amorphous In-Ga-Zn oxide (In:Ga:Zn = 1:3:6), O atom (bonded to 1 In and 4 Zn; to 4 Zn without the defect; 2.93 Å from the defect) at an O vacancy (charge +2; the missing O was bonded to 2 Ga and 1 Zn; nearest metals Ga at 1.8 Å, Zn at 2.0 Å, Ga at 2.7 Å, Zn at 3.0 Å and Zn at 3.5 Å) | r²SCAN (remark: such values missed their lab check; a learned potential made the glass; includes a lasting rearrangement of the glass) | oxygen-17 quadrupolar coupling C_Q: 2.34 MHz | electric field gradient asymmetry parameter: 0.76
zircon-type HfSiO4, H–H complex (H_i–H_i), charge 0, atom: O with 1 Si at 1.63 Å and 2 Hf at 2.14 to 2.24 Å, 2.2 Å from the defect | r²SCAN | ground-state q_Bader(O): -1.48 e | change in O Bader charge relative to the perfect crystal: 0.00 e
Si3N4 (amorphous, surface NH2: 4.3 nm⁻², surface NH: 4.3 nm⁻²), etch step (*N)2SiF2 + HCl(g) → (*N)SiClF2 + *NH (HCl breaking the Si-N back bond; once the site has reacted with 1 HF), attack on the 1.73 Å bond of the Si with pre-reaction bonds to F (1.59, 1.61 Å) and N (1.73, 1.75 Å), in a cell of 1.16 nm² | transition-state theory on rev-vdW-DF2//r2SCAN+rVV10 (remark: r2SCAN+rVV10 missed its lab check on barriers; its edge-sharing tetrahedra may be unusually reactive; one patch of a glass that a learned potential made; one site of one small amorphous model; the surface is metastable, as it has a lower form) | log10 of the elementary-step rate per free surface site in s⁻¹ from the gas at p = 1 Torr and T = 25 °C: -14.2 | log10 of the elementary-step rate per free surface site in s⁻¹ from the gas at p = 1 Torr and T = 250 °C: -7.3 | log10 of the elementary-step rate per free surface site in s⁻¹ from the gas at p = 1 Torr and T = 600 °C: -3.6 | log₁₀ of the surface reaction rate constant k (s⁻¹) from the adsorbed state at 25 °C: -9.7 | log₁₀ of the surface reaction rate constant k (s⁻¹) from the adsorbed state at 250 °C: -0.6 | log₁₀ of the surface reaction rate constant k (s⁻¹) from the adsorbed state at 600 °C: 4.1
indium zinc oxide (amorphous, 5 In per 1 Zn), H atom (neighbours In at 1.92 Å (which has 5 O), In at 1.92 Å (5 O), In at 2.10 Å (5 O); nearest O at 2.35 and 2.43 Å) at interstitial H (charge -1; as H on metal; nearest metals In at 1.9 Å, In at 1.9 Å, In at 2.1 Å, In at 3.0 Å and In at 3.2 Å) | LAK on r2SCAN geometries (remark: such values missed their lab check, which had only other elements; a learned potential made the glass; usually not the lowest form at this charge) | ²H quadrupole coupling C_Q (eQV_zz/h): -0.041 MHz | electric field gradient asymmetry parameter: 0.41
bare ruthenium(0001), reaction Hf(MeCp)2Me(OMe) → Hf(MeCp)2(OMe)* + Me* (Hf(MeCp)2Me(OMe) = methoxo(methyl)bis(methylcyclopentadienyl)hafnium) at a full inhibitor layer of butanethiol (bound by BuSH → C4H9S* + ½ H2; 5.7 per nm²), less one molecule per cell,, cell footprint 1.57 nm², gas pressure set to 10 Pa | transition-state theory on rev-vdW-DF2//r2SCAN+rVV10 (remark: not checked against measurements; a product has no bond to the surface, and might desorb; from a constrained structure, not a true saddle; the product can fall back, so it assumes a further step that takes 1 s; with estimated vibrations) | log10 of the net rate per site in s⁻¹ at 150 °C, for this reaction in the absence of competing ones: -28.7 | log10 of the net rate per site in s⁻¹ at 250 °C, for this reaction in the absence of competing ones: -24.1 | log10 of the net rate per site in s⁻¹ at 350 °C, for this reaction in the absence of competing ones: -21.5
surface reaction HN(CH3)2(ad) → N(CH3)2(ad) + H(ad) on the Si termination of tetragonal MoSi2(112) in the presence of preadsorbed Si (14.5 atoms per nm²), 1.24 nm² surface supercell | rev-vdW-DF2 (remark: not checked against measurements; the surface itself rearranges; the layer rearranges into a higher form than its reference, and a lower one may exist; the layer is metastable) | ΔE of reaction with adsorbates at infinite separation: -0.52 eV
Br-covered TiN(100) at a coverage of 16.8 Br atoms/nm², starting from the clean surface, removal of one surface atom as Ti(g), surface unit cell of 0.71 nm² | rev-vdW-DF2//r2SCAN+rVV10 (remark: not checked against measurements; a rebuilt layer, which a real surface needn't reach; an upper bound; the slab may be too thin) | ΔE_removal at the most favorable site found, with any ligands drawn from the surface: 11.23 eV
N_O in amorphous In-Ga-Zn-O (In:Ga:Zn = 1:2:1), O site whose first shell was Zn (1.93, 1.94, 2.01 Å) and Ga (2.02 Å), electron chemical potential at the CBM, atomic chemical potentials set by ½N2 and ½O2 | HSE06 (relaxed in HSE06) (remark: a learned potential made the glass; not checked against measurements, and a related check on crystals missed; one site in one model) | formation energy of the defect in the +1 charge state: 5.96 eV | formation energy of the defect in the 0 charge state: 4.96 eV | formation energy of the defect in the -1 charge state: 4.11 eV
gas-phase dissociation BMe3(AsH3) → BMe3 + AsH3 | CCSD(T)//ωB97X-D3(BJ) (remark: not checked against measurements) | dissociation energy at 0 K: 0.05 eV
HfO2 in Pca21, substitutional N on the O site (N_O), lowest formation energy configuration for each q | DD-r2SCAN (remark: not checked against measurements) | (1+/0) defect level above the top of the valence band: 1.92 eV | pressure coefficient of the (+1/0) transition level relative to the valence band maximum: -17 meV/GPa | pressure coefficient of the energy separation from the (+1/0) level up to the CBM: 28 meV/GPa
CaZn2 in P63/mmc, r2SCAN structure | PBEsol | ρ₀λ product along a (constant mean free path approximation): 14.6 ×10⁻¹⁶ Ω m² | c-axis ρ₀λ figure of merit in the constant-mean-free-path approximation: 14.1 ×10⁻¹⁶ Ω m² | resistivity scaling figure of merit ρλ (constant-λ approximation, from orientation-averaged σ): 14.4 ×10⁻¹⁶ Ω m²
Co in P63/mmc, decohesion at a (0001) layer of interstitial hydrogen atoms, 4.78 H atoms/nm² (1 per 4 primitive surface cells), charge-neutral supercell, cleaved between atomic layers 1.98 Å apart | PBEsol (remark: not checked against measurements) | change in rigid work of separation per H atom relative to the pure crystal: -0.61 eV | peak tensile stress in unrelaxed cleavage: 34.7 GPa | relative change in cohesive strength (peak traction) vs. the pure crystal: -4.5 %